transition-state theory on rev-vdW-DF2//r²SCAN+rVV10 gives the reaction Ru(tmm)(CO)3 → Ru(tmm)(CO)2* + CO* (with further changes of bonds; Ru(tmm)(CO)3 = tricarbonyl(trimethylenemethane)ruthenium) on bare TiSi$_2$(001) in the C54 phase (surface cell area 1.57 nm², p = 10 Pa) (remark: this method missed its lab check on sticking probabilities; a higher saddle may lie on the way; other bonds change too; the slab has a lower form; with estimated vibrations) a log10[k(250 °C)/s⁻¹] for the adsorbed precursor state reacting of 9.3. LAK on r²SCAN geometries gives an O atom (bonded to 3 In; 3.93 Å from the defect) at interstitial H (charge +1; as a hydroxyl; nearest metals Zn at 2.3 Å, In at 2.6 Å, In at 2.7 Å, In at 2.8 Å and In at 2.9 Å) in In-Ga-Zn oxide (amorphous, 5:1:3 metal atomic ratio) (remark: such values missed their lab check; a learned potential made the glass) a C_Q (e²qQ/h) of ¹⁷O of 4.66 MHz. r²SCAN ΔSCF on HSE06 geometries gives an O atom (bonded to 1 Al at 1.77 Å and 2 Hf at 2.03 to 2.17 Å; 0.2 Å into the amorphous Al2O3 from the interface) in a stack of amorphous HfO2 on amorphous Al2O3 (remark: atoms' shifts narrowly missed their lab check; one small model of the interface; the band offset between the layers probably has the wrong sign) an O 1s chemical shift from the average binding energy in the bulk-like region of the amorphous HfO$_2$ of 0.13 eV. r2SCAN gives ordinary Si–O bond in the vicinity of the interface of amorphous SiO$_2$ on amorphous InGaZnO$_4$ (0.1 Å into the amorphous InGaZnO4 from interface 2, total charge 0, reaction: Si-O + H2O → Si-OH + H-O) (remark: one path at one site in one model; the products have a lower arrangement; not checked against measurements) an energy of the final state with respect to the neutral site plus free H$_2$O of 0.77 eV. HSE06 ΔSCF on r²SCAN+rVV10 geometries gives a surface Ge atom (bonded to 3 Si, and to Al of the adsorbate; 0.3 Å below the adsorbate-free surface's top heavy atom) beside reacted AlMe3 (split into C2H6Al (on Ge and Si) and CH3 (on Si)) on bare Si$_{0.5}$Ge$_{0.5}$(100) slab with surface dimers buckled in a p(2 × 2) pattern (adsorption density 0.82 nm⁻²) (remark: its lab check passed, but had no case like this; one random arrangement of the alloy; a 3p hole stands in for the 3d one; other products may be lower) an E$_B$(Ge 3d5/2) (adsorbate-free surface E$_{vac}$ = 0, calibrated to one experimental line) of 33.94 eV and a Ge 3d5/2 binding energy shift relative to the substrate peak of 0.00 eV. DD-r²SCAN predicts that the carbon–vacancy pair ($\mathrm{C_{Si}}$–$\mathrm{V_{Si}}$) in diamond cubic silicon [Fd$\bar{3}$m] (spin-polarized, total moment 1 μB at charge state -1 and 0 μB at charge state -2) (remark: the spin is unsure) has an ε(-/2-) − E$_v$ of 1.03 eV and an E$_c$ − ε(-/2-) of 0.11 eV. r²SCAN+rVV10 gives the etch step (*O)3TiF + HF(g) + H2O(g) → (*O)2TiF2···*OH + H2O(g) (HF adding across the Ti-O back bond, with H2O as the proton's relay; Ti in place of the reacting Si atom) on α-cristobalite SiO2(101) with 4.9 single silanols per nm² (1.63 nm² cell) (remark: not checked against measurements; a better way to the gas may need less) a desorption energy of the gas-phase product of 0.85 eV. PBEsol predicts that monoclinic (P21/c) ZrO$_2$ where Y and Sc occupy 6.25% and 6.25% of the cation sites and compensating vacancies occupy 3.12% of the O sites (zero pressure, one Zr$_{28}$Y$_2$Sc$_2$O$_{62}$ SQS) has an average low-frequency dielectric constant at constant strain of 19.9, a minimum principal value of the static relative permittivity tensor at fixed strain of 17.3, a middle eigenvalue of the static dielectric tensor at fixed strain of 20.4 and a largest principal static dielectric constant at fixed strain of 22.1. HSE06 on r²SCAN+rVV10 geometries predicts that polar orthorhombic (Pca21) HfO2 ((001) film at +1% biaxial strain, uniform polarization reversal through the tetragonal structure) has a theoretical bandgap energy (at the transition state) of 6.43 eV. scalar-relativistic r²SCAN predicts that the isolated neutral Na–I diatomic system (lowest-lying state found, measured from the free-atom dissociation limit) (remark: not checked against measurements) has an interaction potential at an internuclear distance of 1.8 Å of 3.214 eV, an interaction potential at an internuclear distance of 2 Å of -0.289 eV and an interaction potential at an internuclear distance of 2.2 Å of -2.121 eV. rev-vdW-DF2 gives the reaction Rh(cyclo[CCHCHCHCH])* → Rh* + cyclo[CCHCHCHCH]* on Si-terminated MnP-type RhSi(011) (axes b < a < c) (remark: the saddle has no imaginary mode on a rigid slab) a length of the breaking Rh-C bond in the transition state of 2.51 angstrom, a q$_{ads}$(TS), net Bader charge of -1.49 e and a ZPE(TS) − ZPE(reactant state) of -0.06 eV. rev-vdW-DF2 gives one Ni atom filling a single Si vacancy in the top atomic layer of the Si-terminated (110) facet of Mo$_3$Si a z(Ni) − z(top atoms of clean surface) of 0.01 angstrom, a displacement Δr of Ni from its nominal lattice site of 0.04 angstrom, a r(Ni–nearest Mo) of 2.47 angstrom, a Bader charge on Ni of -0.42 e and a maximum host-atom displacement Δr$_{max}$ of 0.10 angstrom. PBEsol ΔSCF on r²SCAN+rVV10 geometries gives an F atom (bonded to C, and to Ru of the surface; F-C 1.48 Å, F-surface Ru 2.24 Å) of intact adsorbed hexafluorobutadiene on bare Ru(0001) (coverage 0.99 per nm²) (remark: not checked against measurements) a ΔE$_B$(F 1s) vs. C$_4$F$_6$(g) (F bound to C, 1.31 Å from its heavy neighbor) after adding the work function Φ of the adsorbate-free surface of -4.34 eV. transition-state theory on optB88-vdW//r²SCAN+rVV10 (no better than guessing on published processes) gives the initial uptake of (cyclopentadienyl)tris(dimethylamido)hafnium after the inhibitor butanoic acid (100 Pa; a layer with a one-molecule gap in each cell wherever it stays) on bare Ru(0001) as against amorphous HfO$_2$ with 6.7 × 10¹⁴ OH/cm² (under 10 Pa of precursor) (remark: r2SCAN+rVV10 missed its lab check on sticking probabilities; first steps on ideal surfaces, not a film's selectivity; one patch of a glass that a learned potential made; this approach missed its lab check on selectivity; uptake on HfO2 is rough; uptake on Ru(0001) may be too low) a log10[uptake rate on Ru(0001) / uptake rate on HfO$_2$] at 150 °C of -48.6. RPBE ΔSCF on r²SCAN+rVV10 geometries gives a W atom (in F5W; bonded to 5 F, and to Ni of the surface) of reacted WF6 (split into F5W (on Al and Ni) and F (on Al)) on pristine NiAl (110) facet (adsorption density 1.08 nm⁻²) (remark: its lab check passed, but had no case like this; its calibration, in a metal, may not carry over; other products may be lower; less sure for a transition metal in a compound) a W 4f7/2 core-electron binding energy (CEBE) from E$_F$ on a scale anchored to one measured line of 33.44 eV. HSE06 on r²SCAN geometries gives an O atom (bonded to 1 In, 2 Ga and 1 Zn; 3.06 Å from the defect) at an O vacancy holding one H (charge -1; as H on metal; the missing O was bonded to 1 Ga and 2 Zn; nearest metals Zn at 1.3 Å, Zn at 1.6 Å, Ga at 1.7 Å, In at 3.1 Å and Zn at 3.5 Å) in low-density non-crystalline InGaZnO$_4$ (mass density 5.24 g/cm³) (remark: such values missed their lab check; a learned potential made the glass; metals trap two of the electrons, and in HSE06 such forms are almost never as stable as charge +1) a C_Q (e²qQ/h) of ¹⁷O of 2.98 MHz. PBEsol + Boltzmann transport with a constant mean free path gives BaAu$_2$Sb$_2$ [P2$_1$/m] (geometry optimized at the r²SCAN level, axis convention b < a < c) (remark: the same calculation in r2SCAN missed its lab check; without dispersion, so weakly bound layers or chains may lie too far apart; so anisotropic that a polycrystal's value can lie far from the mean) a Hall carrier concentration n$_H$ at 295 K (from the magnitude of the mean R$_H$) of 2.53 ×10²² cm⁻³ and a Hall mobility per nm of mean free path at 295 K of 1.05 cm² V⁻¹ s⁻¹. ωB97X-D3(BJ) predicts that gaseous TeF6 (name: tellurium hexafluoride) has a Hirshfeld charge on Te of 0.93 e and a Hirshfeld (stockholder) charge of each F atom of -0.15 e. CCSD(T)//ωB97X-D3(BJ) predicts that the gas-phase ion-pair formation e⁻ + MoCl3Br → MoCl2Br⁺ + Cl⁻ + e⁻ (remark: not checked against measurements; some of this molecule's thresholds have a large triples correction) has a 0 K thermochemical limit for the reaction of 8.69 eV. r²SCAN with HSE06 band edges predicts that carbon on the silicon site in FeSi-type ruthenium monosilicide [P2$_1$3] (best-case growth conditions for incorporation, μ_C = 0 eV and μ_Si = -1.32 eV with the elemental standard states as zero) (remark: an unsure finite-size correction; not checked against measurements) has a charge-state 0 formation energy (E$_F$ at the VB maximum) of 2.55 eV and a formation energy with the Fermi level at midgap of 2.55 eV. a collision-limit estimate on ωB97M-V//PBE0-D3(BJ) gives the gas-phase reaction Sn(guan)2 → Sn(guan) + guan (guan: N,N'-diisopropyl-2-dimethylamidoguanidinato) (remark: not checked against measurements) an upper limit of log10 k∞ (k∞ in s⁻¹) at 200 °C of -11.0, an upper limit of log10 k∞ (k∞ in s⁻¹) at 300 °C of -5.2 and an upper limit of log10 k∞ (k∞ in s⁻¹) at 400 °C of -1.2. transition-state theory on r²SCAN+rVV10 predicts that the reaction MoO2Cl2 → MoO2Cl* + Cl* at a full inhibitor layer of hexanethiol (bound by HexSH → C6H13* + S* + ½ H2; 2.6 per nm²) on Mo(110) (clean surface) (surface cell area 1.54 nm², p = 10 Pa) (remark: not checked against measurements; a higher saddle may lie on the way; from a constrained structure, not a true saddle; the inhibitors move aside, over an unknown barrier; with estimated vibrations) has a log10 of the frequency factor for reaction of the adsorbed molecule in s⁻¹ at 400 °C of 13.2 and a log10[k(400 °C)/s⁻¹] for the adsorbed precursor state reacting of 11.0. PBE0-D3(BJ)/SMD//B3LYP-D4 gives H$_3$PO$_4$-assisted water attack on the H-rich nitride or polysilazane model cluster SiH(NH$_2$)$_2$-NHSiH$_3$ in the aqueous phase with rupture of the Si–N bond (associative attack at 1 molar etchant, with 3 more water molecules included explicitly) (remark: this method missed its lab check; probably overstates the barrier, as another protonated group would leave first; ωB97M-V's Si-N barriers are far below those from measured etch rates) a maximum Gibbs energy rise from the reactants or any on- or off-path minimum to a later transition state at 25 °C of 62.1 kJ mol⁻¹ and a log10 of the per-bond transition state theory rate in s⁻¹ at 25 °C in 1 M etchant of 1.9. HSE06 on r²SCAN geometries predicts that an O atom (neighbours Zn at 1.86 Å (which has 3 O), Zn at 2.06 Å (5 O), Zn at 2.08 Å (4 O), Zn at 2.18 Å (4 O); 3.28 Å from the defect) at an O vacancy (charge +1; the missing O was bonded to 2 In and 2 Zn; nearest metals Zn at 2.0 Å, In at 2.1 Å, In at 2.3 Å, Zn at 2.5 Å and In at 3.2 Å) in In-Ga-Zn oxide (amorphous, 1:1:2 metal atomic ratio) (remark: a learned potential made the glass; this form is never the stable one in HSE06) has a s-channel spin population in the atom's projector augmented-wave sphere of 0.003 electrons and a p-orbital spin population in the atom's PAW sphere of 0.033 electrons. B3LYP-D4/C-PCM predicts that the first intermediate in the aqueous cleavage of the Ge-Si bond of GeF3-SiH3 (a cluster model of SiGe) by F⁻ (3 further explicit waters, etchant at 1 mol/L, associative path; at this point: adduct) has a distance between the central Ge and the leaving Si of 2.393 angstrom. scalar-relativistic CCSD(T) gives the isolated neutral H–In diatomic system (lowest-lying state found, measured from the free-atom dissociation limit) (remark: not checked against measurements) an interaction potential at an internuclear distance of 1.2 Å of 1.592 eV, an interaction potential at an internuclear distance of 1.3 Å of -0.179 eV and an interaction potential at an internuclear distance of 1.4 Å of -1.324 eV. LDA gives BaTiO$_3$ (perovskite, 8 f.u. cell, 1 Ge in place of Ti) (equilibrium R3m lattice, pseudocubic axes a, b, c from shortest to longest) (remark: not checked against measurements; includes local shifts around the defects) an average polar displacement of Ti along a of 0.054 angstrom, a b component of the average Ti polar displacement of 0.054 angstrom and an average polar shift of Ti in the c direction of 0.054 angstrom. LDA gives monoclinic (P21/c) Hf0.5Zr0.5O2 with Tb on 12.5% of the cation sites and compensating vacancies on 3.12% of the O sites (stress-free, one quasi-random Hf14Zr14Tb4O62 cell) an average low-frequency dielectric constant at constant strain of 18.2, a minimum principal value of the static relative permittivity tensor at fixed strain of 15.6, a middle eigenvalue of the static dielectric tensor at fixed strain of 18.6 and a largest principal static dielectric constant at fixed strain of 20.3. harmonic transition-state theory on RPBE//rev-vdW-DF2 predicts that the elementary step SiH$_2$N(CH$_3$)$_2$* + * → N(CH$_3$)$_2$* + SiH$_2$* on Si-terminated Mo$_5$Si$_3$(110) has a base-10 logarithm of the forward reaction rate constant in s⁻¹ at 200 °C of 1.8, a base-10 logarithm of the forward reaction rate constant in s⁻¹ at 300 °C of 3.7, a base-10 logarithm of the forward reaction rate constant in s⁻¹ at 400 °C of 5.0 and a common logarithm of the rate constant of the back reaction in s⁻¹ per site, at 300 °C and unit coverages of 5.5. r²SCAN+rVV10 predicts that a top Y atom (originally bonded to 8 F) carrying 1 H (the surface has 1 F fewer) on YF$_3$ (010) surface (1.66 nm² slab cell) has an Y Bader charge of 2.37 e, an outward displacement Δz of the yttrium atom of -0.01 angstrom, a d$_{min}$(Y–surface) of 2.22 angstrom and a no. of Y-surface bonds left of 7. ωB97X-D3(BJ) gives the gas-phase Ru(CH$_2$CHCHCH$_2$)(CO)$_2$ + NH$_3$ → RuH(CH$_2$CHCHCH$_2$)(NH$_2$)(CO)$_2$ oxidative addition transition state (singlet reaction channel) a magnitude of the imaginary wavenumber of 966 cm⁻¹ and a Hirshfeld charge of the first reactant fragment of 0.17 e. PBE0-D3(BJ)//ωB97X-D3(BJ) gives the gas-phase DI channel e⁻ + TeH(SiH$_3$) → 2e⁻ + Te(SiH$_3$)⁺ + H (remark: not checked against measurements) a 0 K thermochemical limit for the reaction of 11.17 eV.